Simulation summary

Crystal & Symmetry & Method & Shear modulus [GPa] & Young's modulus [GPa] \\
\hline
chalcopyrite silver indium telluride & - & r2SCAN+rVV10 & 14 & 37 \\
K2NaTeSe2Cl & Amm2 & r2SCAN+rVV10 & 8 & 22 \\
Hf₂ZrO₃N₂ & #63 & r2SCAN & 80 & 211 \\
InZr₃Se₄ & #221 & PBEsol & 28 & 78 \\
AgInTeSe & #9 & r2SCAN+rVV10 & 13 & 36 \\
K₂Li₂Cu₃Ge₂C₆ & #164 & PBEsol & 39 & 99 \\
ordered Zr₀.₅Ti₀.₅N & #166 & PBEsol & 171 & 425 \\
Rh₂Ir & #194 & r2SCAN & 171 & 434 \\